Relaxed structures from a DFT study of a free-standing (011) film of 8 cation layers cut from antipolar orthorhombic (Pbca) HfO2; indexed on a 10.0 × 5.2 × 5.0 Å cell, with 6 H2O taken up on each face per 72 Å² cell

They can include metastable forms, forms that only their symmetry keeps from distorting, and reference structures, such as a clean host or a free molecule. Many lattices were held, and may come from another functional. Learned potentials proposed many of the starting structures, and made any amorphous part.

A film (24 H, 32 Hf and 76 O atoms), relaxed in r2SCAN+rVV10:
132
Lattice="7.2538 0 0 0 9.9764 0 0 0 32" pbc="T T F"
H 3.388 6.665 6.985
H 6.849 1.228 7.094
H 4.397 4.379 7.134
H 7.064 6.56 7.111
H 3.1 1.84 7.159
O 4.577 3.427 7.226
H 1.047 0.756 7.484
H 5.542 6.115 7.481
O 0.062 0.562 7.612
O 6.529 5.929 7.605
O 3.947 6.208 7.62
O 2.608 1.207 7.7
H 5.461 3.355 7.674
O 1.424 7.128 8.689
O 6.607 2.884 8.842
H 4.073 3.276 8.817
H 0.189 3.367 8.758
H 1.417 8.101 8.784
H 5.697 8.309 8.836
O 5 0.325 9.592
Hf 3.166 6.122 9.565
Hf 3.056 1.082 9.675
O 3.809 3.019 9.742
O 1.53 4.854 9.665
O 6.034 7.925 9.652
O 1.436 9.741 9.676
Hf 6.949 1.068 9.812
O 5.129 5.324 9.788
Hf 7.075 6.065 9.777
O 1.374 2.11 10.535
O 3.278 7.858 10.531
Hf 5.016 3.879 11.319
Hf 4.986 8.846 11.317
O 6.953 4.718 11.429
O 0.539 7.089 11.43
O 5.976 2.084 11.483
O 3.281 5.217 11.476
O 6.942 9.741 11.53
O 3.345 0.168 11.558
Hf 1.65 3.843 11.569
Hf 1.605 8.825 11.584
O 3.337 2.861 12.349
O 5.16 7.107 12.367
Hf 6.878 6.137 13.135
O 1.502 0.237 13.229
Hf 6.835 1.177 13.173
O 0.654 2.899 13.28
O 5.243 4.752 13.289
O 1.586 5.23 13.321
O 2.46 7.877 13.268
O 5.128 9.755 13.253
Hf 3.478 1.161 13.449
Hf 3.517 6.146 13.393
O 5.194 2.095 14.218
O 7.038 7.886 14.168
Hf 1.496 8.83 14.948
Hf 1.46 3.844 14.969
O 3.395 4.755 15.035
O 7.105 0.236 15.126
O 2.501 2.093 15.113
O 6.999 5.226 15.061
O 4.352 7.076 15.085
O 3.46 9.743 15.15
Hf 5.355 3.845 15.24
Hf 5.391 8.831 15.194
O 7.074 2.902 16.008
O 1.655 7.08 15.992
O 5.27 0.24 16.85
Hf 3.338 1.152 16.806
Hf 3.374 6.136 16.759
O 4.377 2.905 16.914
O 1.73 4.756 16.939
O 6.228 7.89 16.887
O 1.624 9.746 16.873
O 5.334 5.227 16.964
Hf 0.016 6.138 17.031
Hf 7.234 1.153 17.051
O 1.691 2.096 17.832
O 3.535 7.886 17.781
Hf 5.213 3.836 18.606
Hf 5.251 8.821 18.551
O 3.602 0.227 18.746
O 6.27 2.105 18.732
O 7.143 4.752 18.679
O 3.486 5.23 18.71
O 0.821 7.083 18.72
Hf 1.894 8.805 18.826
O 7.228 9.746 18.771
Hf 1.851 3.845 18.865
O 3.57 2.876 19.632
O 5.392 7.121 19.65
Hf 7.125 1.157 20.415
Hf 7.079 6.14 20.431
O 5.385 9.814 20.442
O 1.787 0.241 20.47
O 5.449 4.765 20.523
O 2.753 7.898 20.516
O 0.938 2.893 20.57
O 1.776 5.264 20.571
Hf 3.744 1.137 20.682
Hf 3.714 6.103 20.681
O 5.452 2.124 21.469
O 0.102 7.872 21.465
Hf 1.655 3.917 22.223
O 3.601 4.659 22.212
Hf 1.78 8.915 22.188
O 0.041 0.242 22.323
O 2.697 2.058 22.348
O 7.199 5.128 22.335
O 4.921 6.964 22.257
Hf 5.673 8.901 22.325
Hf 5.563 3.86 22.434
O 3.73 9.658 22.407
H 3.032 1.672 23.164
H 0.059 1.881 23.216
H 1.287 6.616 23.244
H 4.658 6.706 23.182
O 2.122 7.1 23.159
O 0.053 2.855 23.311
H 3.271 6.628 24.326
O 6.123 8.774 24.3
O 4.784 3.776 24.38
O 2.201 4.055 24.395
O 1.415 9.423 24.387
H 3.189 3.868 24.519
H 0.431 9.228 24.516
O 4.156 6.555 24.773
H 5.632 8.14 24.84
H 1.667 3.424 24.89
H 4.335 5.603 24.865
H 1.883 8.757 24.905
H 5.344 3.32 25.015

A film (24 H, 32 Hf and 76 O atoms), relaxed in r2SCAN+rVV10:
132
Lattice="7.2538 0 0 0 9.9764 0 0 0 33.1" pbc="T T F"
H 5.398 2.775 6.988
O 5.356 2.106 7.676
H 6.755 0.94 8.099
H 3.458 6.72 8.099
H 3.392 1.356 8.156
H 7.033 6.455 8.198
H 1.012 0.593 8.532
H 5.76 2.534 8.49
H 5.511 6.014 8.605
O 0.05 0.439 8.735
O 6.515 5.827 8.714
O 2.709 1.031 8.76
O 4 6.29 8.765
H 0.009 3.362 9.749
O 1.419 7.107 9.784
O 6.478 2.824 9.918
H 1.415 8.081 9.858
H 5.658 8.243 9.921
H 4.544 3.189 10.059
O 5.011 0.318 10.695
Hf 3.074 1.077 10.739
Hf 3.169 6.097 10.652
O 6.042 7.919 10.743
O 3.888 3.016 10.757
O 1.523 4.846 10.77
O 1.449 9.733 10.791
Hf 6.968 1.028 10.907
O 5.136 5.312 10.914
Hf 7.075 6.057 10.876
O 1.394 2.145 11.538
O 3.281 7.83 11.636
Hf 5.017 3.867 12.44
Hf 4.984 8.831 12.406
O 6.952 4.709 12.537
O 0.534 7.082 12.534
O 3.35 0.158 12.64
O 6.007 2.08 12.576
O 3.276 5.189 12.577
O 6.946 9.728 12.627
Hf 1.638 3.835 12.662
Hf 1.614 8.809 12.677
O 3.334 2.827 13.405
O 5.157 7.096 13.472
Hf 6.876 6.131 14.235
O 1.504 0.226 14.32
Hf 6.834 1.163 14.269
O 5.126 9.744 14.346
O 0.664 2.881 14.372
O 5.239 4.742 14.393
O 1.584 5.221 14.423
O 2.461 7.868 14.371
Hf 3.477 1.144 14.535
Hf 3.513 6.137 14.489
O 5.19 2.092 15.302
O 7.037 7.878 15.269
Hf 1.495 8.82 16.045
Hf 1.458 3.834 16.065
O 3.393 4.744 16.133
O 7.105 0.227 16.223
O 2.506 2.084 16.203
O 6.996 5.214 16.16
O 4.35 7.066 16.185
O 3.459 9.733 16.244
Hf 5.353 3.834 16.341
Hf 5.39 8.82 16.29
O 7.072 2.889 17.1
O 1.653 7.071 17.09
O 5.268 0.231 17.945
Hf 3.336 1.142 17.899
Hf 3.371 6.128 17.856
O 4.377 2.895 18.012
O 1.727 4.747 18.036
O 6.226 7.881 17.985
O 1.624 9.737 17.97
Hf 7.233 1.142 18.148
O 5.332 5.218 18.063
Hf 0.014 6.129 18.128
O 1.69 2.088 18.925
O 3.533 7.877 18.88
Hf 5.249 8.813 19.647
Hf 5.211 3.828 19.704
O 3.601 0.219 19.842
O 6.269 2.097 19.828
O 7.142 4.743 19.776
O 3.484 5.221 19.807
O 0.82 7.074 19.817
Hf 1.893 8.796 19.924
O 7.226 9.737 19.868
Hf 1.849 3.836 19.961
O 3.568 2.867 20.729
O 5.391 7.113 20.746
Hf 7.123 1.149 21.512
Hf 7.077 6.132 21.528
O 5.383 9.806 21.539
O 1.785 0.233 21.567
O 5.447 4.757 21.62
O 2.751 7.889 21.615
O 0.936 2.884 21.667
O 1.775 5.256 21.668
Hf 3.742 1.128 21.779
Hf 3.712 6.095 21.776
O 5.451 2.116 22.565
O 0.1 7.864 22.561
Hf 1.653 3.91 23.32
O 3.599 4.651 23.309
Hf 1.778 8.907 23.286
O 0.038 0.234 23.42
O 2.695 2.05 23.444
O 7.197 5.121 23.432
O 4.919 6.955 23.353
Hf 5.672 8.892 23.421
Hf 5.562 3.853 23.531
O 3.728 9.649 23.504
H 3.029 1.666 24.261
H 0.057 1.873 24.311
H 1.283 6.61 24.346
H 4.656 6.698 24.278
O 2.118 7.094 24.261
O 0.05 2.847 24.407
H 3.269 6.622 25.424
O 6.127 8.761 25.395
O 4.782 3.768 25.477
O 2.2 4.042 25.492
O 1.414 9.423 25.485
H 3.188 3.858 25.616
H 0.43 9.222 25.612
O 4.155 6.547 25.868
H 5.636 8.128 25.935
H 1.667 3.409 25.986
H 4.332 5.594 25.959
H 1.883 8.758 26.004
H 5.343 3.313 26.112

A film (24 H, 32 Hf and 76 O atoms), relaxed in r2SCAN+rVV10:
132
Lattice="7.2538 0 0 0 9.9764 0 0 0 32.6" pbc="T T F"
H 3.389 6.657 7.014
H 6.857 1.241 7.128
H 7.067 6.552 7.141
H 3.104 1.838 7.192
H 4.398 4.375 7.17
O 4.578 3.423 7.263
H 1.055 0.763 7.516
H 5.544 6.108 7.511
O 0.068 0.57 7.643
O 6.531 5.922 7.636
O 3.949 6.201 7.65
O 2.612 1.204 7.731
H 5.461 3.352 7.714
O 1.426 7.121 8.719
H 4.071 3.27 8.849
H 0.187 3.364 8.797
H 1.419 8.095 8.814
O 6.605 2.883 8.881
H 5.695 8.3 8.866
O 5.002 0.32 9.623
Hf 3.168 6.115 9.595
Hf 3.058 1.076 9.707
O 1.532 4.847 9.695
O 6.037 7.92 9.682
O 1.437 9.734 9.707
Hf 6.951 1.062 9.843
O 3.809 3.013 9.774
O 5.13 5.32 9.818
Hf 7.077 6.06 9.808
O 1.375 2.104 10.565
O 3.28 7.852 10.56
Hf 5.018 3.873 11.348
Hf 4.988 8.839 11.348
O 5.977 2.077 11.515
O 6.955 4.712 11.459
O 3.283 5.211 11.506
O 0.54 7.084 11.46
O 3.347 0.161 11.589
Hf 1.653 3.836 11.599
Hf 1.607 8.819 11.615
O 6.944 9.735 11.56
O 3.339 2.855 12.379
O 5.162 7.101 12.398
Hf 6.837 1.171 13.204
Hf 6.881 6.131 13.166
O 1.504 0.23 13.259
O 0.657 2.893 13.308
O 5.245 4.746 13.318
O 2.461 7.871 13.298
O 5.13 9.748 13.284
O 1.588 5.224 13.35
Hf 3.519 6.139 13.422
Hf 3.481 1.155 13.479
O 5.197 2.09 14.247
O 7.04 7.879 14.202
Hf 1.462 3.838 14.998
Hf 1.498 8.825 14.979
O 2.504 2.085 15.142
O 3.398 4.749 15.063
O 7.002 5.22 15.09
O 4.352 7.073 15.115
O 7.106 0.228 15.157
Hf 5.394 8.825 15.227
O 3.463 9.737 15.181
Hf 5.358 3.84 15.27
O 7.077 2.895 16.033
O 1.658 7.077 16.026
Hf 3.34 1.146 16.836
Hf 3.375 6.133 16.785
O 5.271 0.235 16.883
O 4.38 2.9 16.938
O 6.221 7.881 16.922
O 1.628 9.739 16.904
O 1.731 4.752 16.966
O 5.336 5.222 16.993
Hf 7.238 1.147 17.079
Hf 0.017 6.132 17.062
O 3.538 7.873 17.833
O 1.693 2.089 17.855
Hf 5.213 3.827 18.635
Hf 5.255 8.827 18.587
O 7.144 4.747 18.706
O 3.487 5.226 18.728
O 3.603 0.221 18.784
O 6.275 2.102 18.751
O 0.806 7.09 18.753
O 7.233 9.742 18.801
Hf 1.853 3.834 18.891
Hf 1.897 8.804 18.867
O 3.57 2.873 19.648
O 5.394 7.149 19.729
Hf 7.116 1.154 20.445
O 1.783 0.249 20.508
O 5.446 4.784 20.546
Hf 7.09 6.138 20.464
O 5.396 9.821 20.472
O 0.944 2.88 20.599
O 1.771 5.261 20.586
O 2.7 7.875 20.566
Hf 3.743 1.129 20.725
Hf 3.712 6.102 20.677
O 5.441 2.151 21.481
O 0.081 7.82 21.602
Hf 1.637 3.921 22.242
O 3.575 4.666 22.214
Hf 1.758 8.939 22.244
O 0.023 0.246 22.344
O 2.7 2.069 22.435
O 7.187 5.123 22.352
O 4.787 6.964 22.381
Hf 5.644 8.882 22.375
O 3.733 9.652 22.368
Hf 5.544 3.878 22.466
H 4.053 6.889 23.032
H 7.25 1.888 23.214
H 3.347 2.083 23.159
O 0.038 2.858 23.343
O 2.283 7.28 23.362
H 1.607 6.641 23.613
H 1.741 0.773 24.241
O 4.621 3.464 24.286
O 1.67 9.791 24.334
O 2.171 4.235 24.397
O 5.849 8.928 24.365
H 3.152 3.981 24.523
H 6.647 9.273 24.778
H 2.456 9.44 24.9
H 5.157 3.059 24.973
H 1.615 3.723 24.993
H 3.184 7.789 25.041
H 4.397 8.721 25.26
O 3.481 8.541 25.586

A film (24 H, 32 Hf and 76 O atoms), relaxed in r2SCAN+rVV10:
132
Lattice="7.2538 0 0 0 9.9764 0 0 0 32.1" pbc="T T F"
H 3.349 6.342 6.976
O 4.918 8.93 7.023
H 2.384 0.985 7.107
H 7.023 6.341 7.102
H 4.542 8.052 7.237
H 4.218 9.595 7.242
H 6.28 9.766 7.433
H 5.541 5.895 7.555
O 3.115 0.862 7.715
O 6.534 5.747 7.681
O 3.99 6.345 7.693
O 7.092 0.272 7.762
H 0.529 9.581 7.885
H 6.861 3.28 8.261
O 1.418 7.123 8.736
O 6.361 2.79 8.918
H 1.467 8.083 8.914
H 5.663 8.279 8.893
H 4.676 3.03 9.081
Hf 3.186 6.107 9.625
O 5.008 0.309 9.748
Hf 3.094 1.083 9.721
O 3.912 3.005 9.717
O 1.552 4.873 9.748
O 6.03 7.91 9.709
O 1.431 9.745 9.73
Hf 7.086 6.058 9.846
Hf 6.949 1.084 9.888
O 5.141 5.337 9.88
O 1.416 2.154 10.493
O 3.272 7.843 10.599
Hf 5.017 3.88 11.397
Hf 4.985 8.844 11.38
O 6.958 4.718 11.501
O 3.286 5.198 11.546
O 0.535 7.094 11.499
O 3.327 0.164 11.617
O 6.016 2.101 11.559
Hf 1.644 3.844 11.626
O 6.951 9.746 11.606
Hf 1.605 8.827 11.653
O 3.337 2.839 12.38
O 5.158 7.099 12.443
Hf 6.878 6.14 13.202
O 1.501 0.234 13.305
Hf 6.833 1.173 13.251
O 0.672 2.887 13.338
O 2.455 7.876 13.337
O 5.12 9.755 13.317
O 5.244 4.747 13.36
O 1.586 5.229 13.386
Hf 3.472 1.157 13.511
Hf 3.516 6.146 13.458
O 7.035 7.885 14.244
O 5.189 2.097 14.278
Hf 1.46 3.843 15.032
Hf 1.494 8.83 15.02
O 3.395 4.754 15.098
O 7 5.224 15.127
O 7.101 0.231 15.202
O 2.505 2.091 15.178
O 4.343 7.08 15.156
O 3.457 9.741 15.222
Hf 5.355 3.844 15.308
Hf 5.388 8.829 15.266
O 7.074 2.895 16.066
O 1.655 7.083 16.064
Hf 3.37 6.139 16.823
O 5.264 0.238 16.924
Hf 3.334 1.151 16.876
O 4.379 2.902 16.974
O 1.73 4.757 17
O 5.332 5.227 17.027
O 6.211 7.886 16.964
O 1.622 9.738 16.95
Hf 7.233 1.151 17.122
Hf 0.013 6.138 17.096
O 1.69 2.093 17.89
O 3.529 7.871 17.893
Hf 5.25 8.838 18.629
Hf 5.213 3.831 18.669
O 7.142 4.755 18.733
O 3.596 0.223 18.832
O 6.268 2.102 18.791
O 3.486 5.229 18.761
O 0.805 7.098 18.788
O 7.225 9.749 18.848
Hf 1.848 3.838 18.928
Hf 1.89 8.811 18.914
O 3.57 2.882 19.681
O 5.391 7.163 19.774
Hf 7.113 1.173 20.495
Hf 7.092 6.141 20.499
O 5.384 9.826 20.525
O 1.772 0.24 20.553
O 0.938 2.892 20.616
O 5.452 4.791 20.569
O 1.769 5.263 20.623
Hf 3.723 6.092 20.701
O 2.66 7.851 20.653
Hf 3.733 1.156 20.777
O 5.443 2.149 21.532
O 0.063 7.817 21.66
O 3.588 4.67 22.209
Hf 1.631 3.938 22.294
Hf 1.745 8.93 22.273
O 0.025 0.239 22.394
O 2.705 2.113 22.443
O 7.168 5.126 22.362
O 4.761 7.007 22.445
Hf 5.627 8.903 22.403
O 3.699 9.684 22.407
Hf 5.547 3.891 22.512
H 3.976 7.014 23.054
H 3.06 1.75 23.276
H 0.053 1.903 23.26
O 0.059 2.874 23.345
O 2.322 7.292 23.516
H 2.136 5.693 24.133
O 4.774 3.778 24.444
O 2.098 4.725 24.372
H 2.284 7.673 24.401
O 5.808 9.195 24.412
O 1.641 9.693 24.444
H 3.042 4.487 24.534
H 0.74 0.016 24.643
H 2.307 0.396 24.72
H 4.506 0.649 24.735
O 3.771 1.26 24.943
H 4.14 2.173 24.887
H 5.457 3.776 25.124
H 5.463 8.568 25.053

A film (24 H, 32 Hf and 76 O atoms), relaxed in r2SCAN+rVV10:
132
Lattice="7.2538 0 0 0 9.9764 0 0 0 32.2" pbc="T T F"
H 3.36 6.338 7.009
H 2.385 0.975 7.146
H 7.034 6.335 7.135
O 4.924 8.928 7.063
H 4.548 8.05 7.274
H 4.223 9.594 7.281
H 6.288 9.765 7.467
H 5.551 5.892 7.589
O 3.123 0.864 7.749
O 6.544 5.743 7.716
O 4 6.343 7.727
O 7.101 0.269 7.795
H 0.535 9.576 7.922
H 6.872 3.284 8.296
O 1.428 7.123 8.769
O 6.37 2.789 8.948
H 1.478 8.083 8.946
H 5.672 8.279 8.925
H 4.685 3.032 9.113
Hf 3.196 6.107 9.658
O 6.04 7.91 9.741
O 5.018 0.311 9.782
Hf 3.103 1.085 9.754
O 3.921 3.006 9.75
O 1.561 4.873 9.782
O 1.441 9.746 9.762
Hf 6.958 1.085 9.92
O 5.151 5.338 9.914
Hf 7.095 6.059 9.88
O 1.425 2.155 10.526
O 3.282 7.843 10.631
Hf 5.026 3.881 11.431
Hf 4.995 8.844 11.412
O 6.967 4.719 11.535
O 0.545 7.094 11.532
O 3.337 0.165 11.649
O 6.025 2.103 11.591
O 3.295 5.199 11.58
O 6.962 9.747 11.638
Hf 1.653 3.845 11.66
Hf 1.615 8.827 11.684
O 3.346 2.84 12.412
O 5.167 7.099 12.475
Hf 6.887 6.14 13.236
O 1.512 0.236 13.336
Hf 6.844 1.173 13.283
O 5.131 9.756 13.348
O 0.681 2.888 13.373
O 5.253 4.747 13.394
O 1.596 5.23 13.421
O 2.466 7.877 13.369
Hf 3.483 1.157 13.543
Hf 3.527 6.146 13.491
O 5.199 2.098 14.313
O 7.045 7.887 14.272
Hf 1.504 8.828 15.05
Hf 1.469 3.845 15.066
O 3.403 4.754 15.135
O 7.111 0.232 15.231
O 2.516 2.095 15.21
O 7.008 5.225 15.162
O 4.356 7.076 15.187
O 3.469 9.741 15.25
Hf 5.364 3.845 15.343
Hf 5.398 8.828 15.297
O 7.084 2.898 16.1
O 1.662 7.082 16.101
Hf 3.348 1.153 16.904
Hf 3.382 6.136 16.859
O 5.277 0.239 16.951
O 4.389 2.905 17.015
O 1.737 4.756 17.039
O 6.229 7.886 16.991
O 1.635 9.749 16.971
O 5.342 5.227 17.067
Hf 0.023 6.136 17.136
Hf 7.242 1.153 17.152
O 1.7 2.094 17.929
O 3.547 7.882 17.889
Hf 5.219 3.835 18.71
Hf 5.263 8.824 18.658
O 6.281 2.104 18.832
O 7.15 4.751 18.781
O 3.493 5.234 18.807
O 0.811 7.093 18.829
O 3.615 0.225 18.853
Hf 1.902 8.808 18.918
O 7.234 9.745 18.865
Hf 1.859 3.841 18.966
O 3.579 2.882 19.726
O 5.4 7.141 19.789
Hf 7.132 1.154 20.517
Hf 7.093 6.136 20.542
O 1.785 0.234 20.563
O 5.451 4.782 20.622
O 2.721 7.878 20.61
O 5.409 9.816 20.552
O 0.948 2.887 20.669
O 1.779 5.262 20.667
Hf 3.751 1.137 20.789
Hf 3.72 6.1 20.771
O 5.465 2.138 21.57
O 0.067 7.826 21.675
Hf 1.652 3.922 22.322
O 3.596 4.644 22.288
Hf 1.788 8.896 22.282
O 0.052 0.236 22.439
O 7.185 5.108 22.42
Hf 5.643 8.896 22.447
O 3.728 9.671 22.421
O 2.706 2.07 22.46
Hf 5.551 3.874 22.543
O 4.825 6.975 22.451
H 4.062 6.949 23.088
H 3.074 1.702 23.276
H 0.016 1.898 23.254
O 2.376 7.192 23.254
O 0.066 2.858 23.433
H 1.875 6.7 23.908
H 0.956 0.404 24.281
O 1.644 9.711 24.407
O 4.747 3.633 24.474
O 2.203 4.235 24.486
O 5.626 9.115 24.453
H 3.196 4.085 24.613
H 2.457 0.215 24.736
H 4.521 0.383 24.924
H 4.197 1.927 24.929
O 3.82 1.049 25.142
H 1.713 3.642 25.066
H 6.362 9.002 25.057
H 5.388 3.635 25.191

A film (24 H, 32 Hf and 76 O atoms), relaxed in r2SCAN+rVV10:
132
Lattice="7.2538 0 0 0 9.9764 0 0 0 32.1" pbc="T T F"
H 3.35 6.354 7.009
O 4.916 8.943 7.042
H 2.374 0.986 7.14
H 7.027 6.343 7.137
H 4.544 8.065 7.263
H 4.215 9.607 7.264
H 6.275 9.773 7.465
H 5.542 5.901 7.586
O 3.11 0.866 7.744
O 6.534 5.749 7.713
O 3.992 6.354 7.726
O 7.087 0.276 7.798
H 0.524 9.584 7.917
H 6.861 3.283 8.302
O 1.417 7.122 8.766
H 1.466 8.082 8.944
H 5.662 8.278 8.927
O 6.36 2.795 8.96
H 4.673 3.031 9.115
Hf 3.186 6.108 9.656
O 6.031 7.91 9.743
O 5.007 0.308 9.78
Hf 3.092 1.082 9.751
O 3.909 3.004 9.751
O 1.552 4.873 9.78
O 1.43 9.744 9.761
Hf 6.947 1.084 9.922
O 5.14 5.337 9.91
Hf 7.085 6.058 9.878
O 1.416 2.153 10.527
O 3.272 7.843 10.631
Hf 5.017 3.88 11.428
Hf 4.984 8.843 11.413
O 6.957 4.718 11.533
O 0.535 7.093 11.531
O 3.327 0.165 11.649
O 6.013 2.1 11.593
O 3.286 5.199 11.578
O 6.951 9.746 11.639
Hf 1.644 3.844 11.658
Hf 1.605 8.826 11.685
O 3.336 2.841 12.414
O 5.157 7.098 12.476
Hf 6.878 6.138 13.234
O 1.501 0.233 13.337
Hf 6.834 1.172 13.284
O 5.12 9.754 13.35
O 0.671 2.886 13.37
O 5.244 4.746 13.392
O 1.586 5.228 13.419
O 2.455 7.875 13.369
Hf 3.473 1.157 13.543
Hf 3.516 6.145 13.49
O 5.189 2.096 14.311
O 7.035 7.884 14.275
Hf 1.459 3.842 15.064
O 3.394 4.752 15.132
Hf 1.495 8.827 15.053
O 7.101 0.229 15.234
O 2.504 2.089 15.211
O 6.999 5.222 15.159
O 4.344 7.078 15.189
Hf 5.354 3.842 15.342
Hf 5.389 8.827 15.297
O 3.458 9.739 15.253
O 7.074 2.893 16.099
O 1.654 7.081 16.097
Hf 3.334 1.147 16.907
Hf 3.369 6.137 16.855
O 5.265 0.236 16.957
O 4.377 2.898 17.009
O 1.724 4.755 17.031
O 6.213 7.885 16.995
O 1.625 9.735 16.983
O 5.332 5.225 17.061
Hf 0.012 6.136 17.131
Hf 7.235 1.148 17.154
O 1.691 2.089 17.92
O 3.529 7.868 17.928
Hf 5.21 3.828 18.704
Hf 5.254 8.835 18.661
O 6.27 2.098 18.827
O 7.138 4.754 18.773
O 3.482 5.224 18.786
O 0.805 7.096 18.822
O 3.599 0.22 18.867
O 7.231 9.748 18.878
Hf 1.847 3.835 18.955
Hf 1.891 8.807 18.952
O 3.567 2.882 19.721
O 5.392 7.157 19.801
Hf 7.115 1.167 20.525
Hf 7.077 6.136 20.534
O 1.774 0.243 20.595
O 0.94 2.885 20.644
O 5.424 4.779 20.604
O 1.768 5.259 20.645
O 5.4 9.818 20.554
Hf 3.715 6.092 20.73
O 2.661 7.852 20.69
Hf 3.747 1.148 20.807
O 5.456 2.136 21.569
O 0.079 7.818 21.702
Hf 1.644 3.936 22.302
O 3.566 4.719 22.298
Hf 1.759 8.94 22.32
O 7.159 5.119 22.37
O 4.791 6.984 22.43
Hf 5.634 8.896 22.448
O 3.718 9.673 22.42
O 0.034 0.236 22.458
O 2.739 2.123 22.474
Hf 5.543 3.882 22.558
H 4.094 6.922 23.116
H 0.051 1.906 23.239
H 3.159 1.819 23.3
O 0.092 2.871 23.374
O 2.282 7.347 23.638
H 1.978 5.871 24.111
O 1.851 4.882 24.343
H 1.004 0.535 24.417
O 1.747 9.894 24.416
O 4.87 3.712 24.468
H 2.518 7.755 24.479
O 5.582 9.064 24.452
H 2.556 0.447 24.688
H 4.053 4.187 24.657
H 4.614 0.547 24.847
H 1.003 4.8 24.797
H 4.364 2.124 24.943
O 3.929 1.235 25.001
H 6.281 8.912 25.091
